Calculated properties

Formula, Symmetry, Case, Method, Remark, Result
MoWRu5Cu, #38, -, N12, doubtful: it includes the strain energy of another functional's geometry, energy of mixing from W2Ru5Cu and Mo2Ru5Cu in the Amm2 structure -0.055 meV/atom
Cd5S3Te2, Imm2, "(100) surface, 8.6 Å film", PBEsol, -, electron affinity 4.11 eV
Ti3Mo2Ni, #123, "point defect Zr(Ti) (14-fold site), 16.7% Zr-doped", PBEsol, -, density of states within about 0.4 eV of the Fermi level 1.082 states/eV per atom
PdPt3Si8, #12, -, AM05, "doubtful: the k-mesh, or the interpolation on it, may be too coarse", density of states within about 0.4 eV of the Fermi level 0.332 states/eV per atom